r²SCAN ΔSCF on r²SCAN+rVV10 geometries gives a surface Mo atom (bonded to 2 O and 10 Mo, and to F of the adsorbate; 1.1 Å below the adsorbate-free surface's top heavy atom; one of 2 alike) beside reacted F2 (split into 2 × F (on Mo)) on Mo(110), with half a layer of O in threefold hollows (2×1) (coverage 0.89 per nm²) (remark: its lab check passed, but had no case like this; other products may be lower) a Mo 3d5/2 binding energy (referenced to the Fermi level, calibrated to one measured line) of 228.39 eV, a Mo 3d5/2 relative binding energy (substrate line set to zero) of 0.49 eV, a ΔBE_initial(Mo 3d5/2) vs. substrate peak of 0.62 eV and a final-state contribution to the Mo 3d5/2 core-level shift relative to the substrate peak of -0.13 eV.
PBEsol ΔSCF on r²SCAN+rVV10 geometries predicts that a Mo atom (in ClMoO; bonded to O and Cl, and to 2 Ru of the surface) of reacted MoOCl4 (split into ClMoO (on Ru) and 3 × Cl (on Ru)) on bare Ru(0001) (coverage 0.99 per nm²) (remark: its lab check passed, but had no case like this; its calibration, in a metal, may not carry over; other products may be lower; less sure for a transition metal in a compound) has a Mo 3d5/2 binding energy (referenced to the Fermi level, calibrated to one measured line) of 228.51 eV.